DFT results

When TaNi$_{2}$Si$_{2}$ (space group I4/mmm, #139) is calculated with WC, the density of states within about 0.2 eV of the Fermi energy is 0.482 states/eV per atom.

We ran WC on D03 Mn$_{3}$Si ([001] axis strained uniaxially by -1.2%) and found that its density of states within about 0.2 eV of the Fermi energy is 1.043 states/eV per atom, its average v$_{F}$ is 1.786 10⁵ m/s, its spin polarization P close to the Fermi level is 65.00 % and its maximum spin magnetic moment on a single atom is 2.079 μ_B. Experimentally, unstrained Mn3Si (D0_3, Fm-3m) has an ordered moment of 1.72 μB (for Mn, 4.2 K, C site).

When Ta2NbAsP2 (space group Amm2) is calculated with r2SCAN+SOC, the density of states within about 0.2 eV of the Fermi energy is 0.153 states/eV per atom.

When Hf$_{2}$Ru (space group P4/mmm, #123) is calculated with hybrid DFT (HSE06), the density of states within about 0.2 eV of the Fermi energy is 0.595 states/eV per atom.

We ran DFT (r2SCAN) on TaRhCoZn (space group I-4m2) (at 20 GPa) and found that its density of states within about 0.2 eV of the Fermi energy is 0.316 states/eV per atom and its average v$_{F}$ is 5.894 10⁵ m/s.

When SrPd$_{2}$Al$_{3}$ (space group P6/mmm, #191) (lattice fixed to that of SrCu$_{2}$Al$_{3}$) is calculated with MS-B86bl, the density of states within about 0.2 eV of the Fermi energy is 0.595 states/eV per atom.

We ran HISS on Ag5Se (space group P-62m) and found that its density of states within about 0.2 eV of the Fermi energy is 0.173 states/eV per atom.

When GeSeS (space group P2/m, #10) (lattice fixed to that of SiSeS) is calculated with rVV10, the density of states within about 0.2 eV of the Fermi energy is 0.229 states/eV per atom.

When Pt2AuLi3 (space group P4/mmm) (at 3 GPa) is calculated with vdW-DF-C09, the density of states within about 0.2 eV of the Fermi energy is 0.302 states/eV per atom.

We ran hybrid DFT (HSE06) on ZrWGe$_{2}$Si$_{2}$ (space group P4mm, #99) and found that its density of states within about 0.2 eV of the Fermi energy is 0.222 states/eV per atom.

We ran SCAN+rVV10 on W$_{4}$C$_{3}$ (space group Cmmm, #65) and found that its density of states within about 0.2 eV of the Fermi energy is 0.325 states/eV per atom.

When B11 TiAu is calculated with DFT-LDA, the density of states within about 0.2 eV of the Fermi energy is 0.512 states/eV per atom and the average v$_{F}$ is 4.321 10⁵ m/s.

We ran DFT-LDA on Pd$_{3}$PtPb$_{4}$ (space group Pm, #6) and found that its density of states within about 0.2 eV of the Fermi energy is 0.354 states/eV per atom.

We ran DFT-LDA on Mo$_{2}$TiTe$_{6}$ (space group R$\bar{3}$, #148) (lattice fixed to that of Hf$_{2}$TiTe$_{6}$) and found that its density of states within about 0.2 eV of the Fermi energy is 0.910 states/eV per atom and its maximum spin magnetic moment on a single atom is 0.006 μ_B.

We ran hybrid DFT (HSE06) on V$_{5}$W$_{4}$ (space group P$\bar{3}$m1, #164) and found that its density of states within about 0.2 eV of the Fermi energy is 0.771 states/eV per atom.

We ran r2SCAN+rVV10 on IrSn$_{2}$ (space group I4/mcm, #140) and found that its density of states within about 0.2 eV of the Fermi energy is 0.327 states/eV per atom.

When MgTi$_{4}$AlC$_{2}$ (space group P$\bar{6}$m2, #187) is calculated with r2SCAN+SOC, the density of states within about 0.2 eV of the Fermi energy is 0.536 states/eV per atom.

We ran hybrid DFT (HSE06) on Ba$_{3}$MgO (space group Pm$\bar{3}$m, #221) ((001) biaxial strain, ε = +1%) and found that its density of states within about 0.2 eV of the Fermi energy is 0.774 states/eV per atom, its E$_{strained}$ − E$_{unstrained}$ is 0.077 meV/atom and its mean in-plane stress σ$_{∥}$ (positive = tensile) is 0.076 GPa.

When Ti$_{2}$ZrVGe$_{2}$ (space group P$\bar{4}$m2, #115) is calculated with vdW-DF3-opt2, the density of states within about 0.2 eV of the Fermi energy is 0.910 states/eV per atom.

We ran DFT-LDA on HfNbSe$_{4}$ (space group P2/m, #10) and found that its density of states within about 0.2 eV of the Fermi energy is 0.456 states/eV per atom.

When Sc2GaAl (space group Fm-3m) is calculated with DFT (r2SCAN), the density of states within about 0.2 eV of the Fermi energy is 0.412 states/eV per atom.

When PtNi2Ga (space group I-4m2) is calculated with DFT (r2SCAN), the density of states within about 0.2 eV of the Fermi energy is 0.971 states/eV per atom, the average v$_{F}$ is 2.632 10⁵ m/s, the spin polarization P close to the Fermi level is -69.60 % and the maximum spin magnetic moment on a single atom is 0.601 μ_B.

We ran WC on CuSnBi (space group P63mc) and found that its density of states within about 0.2 eV of the Fermi energy is 0.416 states/eV per atom.

When Mg$_{4}$LaAg (space group P4/mmm, #123) (lattice fixed to that of Mg$_{4}$ScAg) is calculated with DFT-LDA, the density of states within about 0.2 eV of the Fermi energy is 0.570 states/eV per atom.